First-principles data

When neutral scandium on the yttrium site in YScCSe in R3m, rhombohedral (64 atoms per supercell, pure elements as reference) is calculated with r2SCAN, the formation energy is 0.15 eV.
We ran PBEsol on indium incorporated on the zinc sublattice (next to 4 Te) in ordered ZnS0.2Te0.8 in Cm, monoclinic (1-in-25 replacement) (remark: doubtful) and found that its substitution energy is 1.24 eV.
When As substituting for O (site 4 of 4) in La3InO6 in Cmc21 (1 in 24) is calculated with PBEsol, the substitution energy is 5.67 eV.
We ran MS-PBEl on the (0 1 0) surface of Ca2Pd2Bi in C2/c, monoclinic (thickness t = 11.3 Å) (remark: doubtful: it includes the strain energy of another functional's geometry) and found that its surface energy is 0.73 J/m2.
We ran HISS+SOC on a (110)-oriented slab of Au4Si (thickness ~8 Å, Cd replacing the outermost Au atoms) and found that its theoretical band gap is 0.00 eV.
We ran PBEsol on VMoPt12Pd2 in I4/mmm and found that its volume is 14.8 Å³/atom.
We ran PBEsol+DMFT on CoPd2Se4 in C2/m, monoclinic and found that its largest lasting moment of a d shell in the paramagnet is 0.261 μB, its largest instantaneous moment of a d shell is 1.439 μB and its mass enhancement of the quasiparticles is 1.216.
We ran SevenNet-l3i5 (machine-learned potential) on a neutral germanium self-interstitial in AuCu2GeTe4 in I-42m, tetragonal (32 atoms per supercell, pure elements as reference) and found that its formation energy is 0.54 eV.
We ran EAM (force field) on Al4Ni in C2/m, monoclinic and found that its volume is 15.2 Å³/atom.
When the (0 0 1) surface of Mg5TiIr6 in Immm, orthorhombic (thickness t = 6.5 Å) is calculated with r2SCAN+D3(BJ) (remark: doubtful: it includes the strain energy of another functional's geometry), the surface energy is 2.33 J/m2.
We ran optPBE-vdW on the (1 0 0) surface of PbTe3 in P4/nmm, tetragonal (thickness t = 8.9 Å) and found that its work function is 4.70 eV.
We ran PBEsol on the (1 1 0) surface of W3Cr in Fm-3m, cubic (thickness t = 8.7 Å) and found that its work function is 4.91 eV.
We ran r2SCAN on the (100) surface of AuCu2SiS4 in I-42m (8.0 Å film) and found that its density of states within about 0.2 eV of the Fermi level is 0.591 states/eV per atom.
When a sheet of gray As in R-3m (3 layers) is calculated with r2SCAN+D4, the cleavage energy is 0.42 J/m2.
When Hg substituting for Al (site 4 of 5) in InAl5As4Sb2 in P3m1 (1 in 20) is calculated with PBEsol, the substitution energy is 0.80 eV.
We ran PET-MAD-S 1.6 (machine-learned potential) on ordered Mg2.5Cd0.5Y4Ag in I4/mmm, tetragonal and found that its transverse speed of sound in a polycrystal is 2.293 km/s and its elastic Debye temperature is 255.4 K.
We ran r2SCAN+rVV10 on an isolated sheet of MnSnS4 in P2/m, monoclinic (thickness of 2 layers) and found that its largest spin moment on one atom is 3.279 μB.
We ran HISS on neutral cobalt on the ruthenium site (site 2 of 3) in Sc6Ru5Co in Immm, orthorhombic (24-atom simulation cell) and found that its density of states within about 0.4 eV of the Fermi level is 0.453 states/eV per atom.
When the (11-20) surface of MgInVCl6 in P312, trigonal (thickness t = 6.3 Å) is calculated with HSE06, the ionization potential is 7.33 eV.
We ran optPBE-vdW on S substituting for O (3-fold site) in AgAlO2 in Pna21 (1 in 16) and found that its theoretical widest gap near the Fermi level is 0.586 eV and its theoretical gap between filled and empty levels is 0.586 eV. As measured, undoped AgAlO2 (orthorhombic β, Pna21) has a band gap of 2.95 eV.
We ran HISS on the (11-20) surface of ordered Mg0.4Cd0.6Se0.6Te0.4 in R3m, rhombohedral (thickness t = 4.4 Å) and found that its electron affinity is 3.19 eV.
We ran HSE06 on the (0 1 0) surface of SrTiO3 in P21/m, monoclinic (thickness t = 3.8 Å) and found that its electron affinity is 1.12 eV. In experiments on SrTiO3 (Pm-3m), the electron affinity is 3.9 eV.
We ran LDA on zinc blende CdSe in F-43m, cubic and found that its theoretical widest gap near the Fermi level is 0.241 eV and its theoretical gap between filled and empty levels is 0.241 eV. As measured, CdSe (F-43m) has a band gap of 1.7 eV (zincblende, 300 K).
When Sc3RhCo2 in P4/mmm, tetragonal is calculated with MACE-MPA-0 (machine-learned potential), the bulk modulus is 127 GPa.